{"formula": "hexagonal cerium iridium aluminum hydride CeIrAlH₂", "sg": "P6₃/mmc", "case": "point defect Cᵢ (q = 0), calculated in a cell of 30 atoms", "xc": "DFT (r2SCAN)", "electronic DOS in a window of about ±0.4 eV centered on the Fermi energy [states/eV per atom]": 0.604, "spin polarization around the Fermi energy [%]": 44.45, "largest local spin magnetic moment μ_spin [μ_B]": 0.828}
{"formula": "tetragonal Mg-Mo-Pt compound MgMoPt₆", "sg": "P4/mmm", "case": "point defect Vac_Pt (q = 0) (next to 4 Mo and 8 Pt), calculated in a cell of 32 atoms", "xc": "HSE12s", "electronic DOS in a window of about ±0.4 eV centered on the Fermi energy [states/eV per atom]": 0.462}